crystal  symmetry  case  method  remark  result
cubic AlVO4  F-43m  germanium dopant on an aluminum site (Ge_Al), 25% Ge substitution  EV93  -  M_tot per cell 1.001 μB; largest single-site spin moment (m_max) 0.249 μB
(11-20) trigonal Co2PtTe6 surface  P-31m  thickness t = 13.4 Å  DFT-PBEsol  -  calculated band gap Eg 0.00 eV
Hf3Rh2Al3  P-62m  neutral Hf-on-Rh antisite, 24-atom cell, from the pure elements  hybrid DFT (HSE06)  doubtful: it includes the strain energy of another functional's geometry  defect formation energy 4.67 eV
(001) tetragonal ZrTaSi surface  I4/mmm  thickness t = 21.9 Å  r²SCAN+SOC  -  calculated band gap Eg 0.00 eV